Simulation summary

the cadmium zinc selenide CdZn5Se6 (#146) was studied in LDA, where its electron effective mass equals 0.08 m_e. ZrGeO4 (#65) was studied in mBJ, where its electron effective mass equals 0.51 m_e. Within MS0, ordered Si0.5Ge0.5O2 (#82) (1/1 superlattice) is found to have an electron effective mass of 0.54 m_e. Within GGA-PBEsol, Cs2PtH2 (I4/mmm) is found to have an electron effective mass of 0.38 m_e. Within GGA-PBEsol, MgSiAsP (#81) (2/2 superlattice) is found to have an electron effective mass of 0.36 m_e. Within r2SCAN+rVV10, ZrTiSe2H2Br2 (R3m) (1 + 1 superlattice) is found to have an electron effective mass of 1.69 m_e. ordered In0.5Ga0.5P0.5As0.25Sb0.25 (#5) (3/3 superlattice) was studied in TASK, where its electron effective mass equals 0.09 m_e. Within r²SCAN, ordered Zn0.5Cd0.5Se0.25Te0.75 (#160) (2/2 superlattice) is found to have an electron effective mass of 0.11 m_e. ordered CaSi0.5Ge0.5O3 (#166) (2/2 superlattice) was studied in GGA-PBEsol, where its electron effective mass equals 0.30 m_e. the strontium lithium copper oxide SrLiCuO2 (#115) (2/2 superlattice) was studied in vdW-DF-C09, where its electron effective mass equals 0.53 m_e. LiBaCaCuO4 (#47) (1/1 superlattice) was studied in GGA-PBEsol (remark: doubtful), where its electron effective mass equals 1.68 m_e. ordered Si0.5Ge0.5SSe (#12) (1/1 superlattice) was studied in SCAN+rVV10, where its electron effective mass equals 0.81 m_e. Cs2MnCdBr6 (P-6m2) (2 + 2 superlattice) was studied in GGA-PBEsol (remark: not the ground state), where its electron effective mass equals 2.72 m_e. ordered Zn0.5Cd0.5TiO3 (#146) (1/1 superlattice) was studied in GGA-PBEsol (remark: doubtful), where its electron effective mass equals 2.30 m_e. Within BEEF-vdW, ordered SrSi0.5Ge0.5O3 (#51) (2/2 superlattice) is found to have an electron effective mass of 0.21 m_e. ordered CaGe0.5Si0.5N2 (#82) was studied in GGA-PBEsol, where its electron effective mass equals 0.35 m_e. KHSO3 (#2) was studied in LDA, where its electron effective mass equals 1.45 m_e. BeCd2SSe2 (#44) was studied in HSE, where its electron effective mass equals 0.17 m_e. the rubidium silver carbide RbAgC2 (#131) was studied in r²SCAN, where its electron effective mass equals 0.41 m_e. Within GGA-PBEsol, CsZnP (P63/mmc) is found to have an electron effective mass of 0.32 m_e. LaBrClI (#6) (3/3 superlattice) was studied in GGA-PBEsol (remark: doubtful), where its electron effective mass equals 3.46 m_e. Within LDA, LiCuSiS3 (#1) (2/2 superlattice) (remark: doubtful) is found to have an electron effective mass of 0.77 m_e. MgYCuAs2 (P3m1) was studied in mBJ, where its electron effective mass equals 0.56 m_e. B2AsP (P-4m2) (3 + 3 superlattice) was studied in MGGAC, where its electron effective mass equals 0.33 m_e.